Computed values

PET-OMAD-S+D3(BJ) (machine-learned potential) run on In3PAsSb (P3m1) finished: shear modulus (Hill average) = 21.69 GPa, Young's modulus (Hill average) = 57.59 GPa, elastic constant C11 = 88.84 GPa, elastic constant C12 = 39.76 GPa, elastic constant C13 = 35.82 GPa, elastic constant C33 = 100.4 GPa
MACE-MPA-0 (machine-learned potential) run on TaCd12 (Im-3) finished: shear modulus (Hill average) = 11.47 GPa, Young's modulus (Hill average) = 32.06 GPa, elastic constant C11 = 67.96 GPa, elastic constant C12 = 44.48 GPa, elastic constant C44 = 11.29 GPa, Poisson's ratio (Hill average) = 0.398
PET-OMat-S (machine-learned potential) run on Be₂Cd₃Se₂Te₃ (R3m, no. 160) finished: shear modulus (Hill average) = 16.88 GPa, Young's modulus (Hill average) = 44.91 GPa, elastic constant C11 = 60.73 GPa, elastic constant C12 = 33.23 GPa, elastic constant C13 = 30.11 GPa, elastic constant C33 = 95.41 GPa
PET-OMAD-S (machine-learned potential) run on ordered AuBTe₀.₂₅S₀.₂₅Se₁.₅ (P1, no. 1) finished: shear modulus (Hill average) = 30.66 GPa, Young's modulus (Hill average) = 78.84 GPa, Poisson's ratio (Hill average) = 0.286, longitudinal speed of sound in a polycrystal = 3.521 km/s, transverse speed of sound in a polycrystal = 1.929 km/s, elastic Debye temperature = 242.3 K
DFT (r2SCAN) run on YbCd2P2 (P-3m1) finished: shear modulus (Hill average) = 38.47 GPa, Young's modulus (Hill average) = 96.49 GPa, elastic constant C11 = 125.0 GPa, elastic constant C12 = 44.67 GPa, elastic constant C13 = 37.86 GPa, elastic constant C33 = 102.1 GPa
DFT (PBEsol) run on Nb₂Rh₂InSb (I-42d, no. 122) finished: shear modulus (Hill average) = 66.32 GPa, Young's modulus (Hill average) = 176.2 GPa, elastic constant C11 = 255.8 GPa, elastic constant C12 = 128.0 GPa, elastic constant C13 = 128.9 GPa
MACE-MPA-0 (machine-learned potential) run on ordered SnS₀.₂₅Te₀.₇₅ (R3m, no. 160), using the Ge₄STe₃ cell parameters finished: shear modulus (Hill average) = 15.80 GPa, Young's modulus (Hill average) = 44.40 GPa, elastic constant C11 = 102.5 GPa, elastic constant C12 = 52.51 GPa, elastic constant C13 = 77.49 GPa, elastic constant C33 = 84.64 GPa
DFT (r2SCAN) run on Ga2BiSbO8 (Immm), on the lattice of In2BiSbO8 finished: shear modulus (Hill average) = 53.08 GPa, Young's modulus (Hill average) = 130.8 GPa, Poisson's ratio (Hill average) = 0.232, longitudinal speed of sound in a polycrystal = 4.862 km/s, transverse speed of sound in a polycrystal = 2.872 km/s, elastic Debye temperature = 404.3 K
PET-OMat-S (machine-learned potential) run on Ti₃Ni₂Al (P4/mmm, no. 123) finished: shear modulus (Hill average) = 42.91 GPa, Young's modulus (Hill average) = 115.8 GPa, elastic constant C11 = 154.1 GPa, elastic constant C12 = 108.4 GPa, elastic constant C13 = 114.9 GPa, elastic constant C33 = 173.8 GPa
MACE-MPA-0 (machine-learned potential) run on ordered Ta₁.₅Nb₀.₅WCo (Pmm2, no. 25) finished: shear modulus (Hill average) = 72.08 GPa, Young's modulus (Hill average) = 195.6 GPa, Poisson's ratio (Hill average) = 0.357, longitudinal speed of sound in a polycrystal = 4.672 km/s, transverse speed of sound in a polycrystal = 2.205 km/s, elastic Debye temperature = 295.0 K
MACE-MPA-0 (machine-learned potential) run on LiMnBi (P4/nmm, no. 129) (remark: not the ground state) finished: shear modulus (Hill average) = 5.47 GPa, Young's modulus (Hill average) = 15.29 GPa, elastic constant C11 = 46.08 GPa, elastic constant C12 = 5.97 GPa, elastic constant C13 = 20.76 GPa, elastic constant C33 = 40.78 GPa
MACE-MPA-0 (machine-learned potential) run on ThTlLiSe₃ (Cmcm, no. 63) finished: shear modulus (Hill average) = 8.53 GPa, Young's modulus (Hill average) = 23.09 GPa, Poisson's ratio (Hill average) = 0.353, longitudinal speed of sound in a polycrystal = 2.403 km/s, transverse speed of sound in a polycrystal = 1.146 km/s, elastic Debye temperature = 125.0 K
MACE-MPA-0 (machine-learned potential) run on Nb4B2GeSe (P-6m2) finished: shear modulus (Hill average) = 78.04 GPa, Young's modulus (Hill average) = 199.1 GPa, elastic constant C11 = 242.6 GPa, elastic constant C12 = 65.74 GPa, elastic constant C13 = 123.2 GPa, elastic constant C33 = 229.9 GPa
MACE-MPA-0 (machine-learned potential) run on Cs2CdGeO4 (I-4) finished: shear modulus (Hill average) = 14.26 GPa, Young's modulus (Hill average) = 38.57 GPa, elastic constant C11 = 87.93 GPa, elastic constant C12 = 24.80 GPa, elastic constant C13 = 37.55 GPa, elastic constant C33 = 41.76 GPa
EAM (force field) run on FeCo₂Pt₅Ni₂ (P2/m, no. 10) finished: shear modulus (Hill average) = 58.86 GPa, Young's modulus (Hill average) = 162.2 GPa, Poisson's ratio (Hill average) = 0.378, longitudinal speed of sound in a polycrystal = 4.261 km/s, transverse speed of sound in a polycrystal = 1.890 km/s, elastic Debye temperature = 271.7 K
hybrid DFT (HSE06) run on La₃RhS₂ (I4/mmm, no. 139) finished: shear modulus (Hill average) = 34.68 GPa, Young's modulus (Hill average) = 89.94 GPa, elastic constant C11 = 99.73 GPa, elastic constant C12 = 60.11 GPa, elastic constant C13 = 47.92 GPa, elastic constant C33 = 159.6 GPa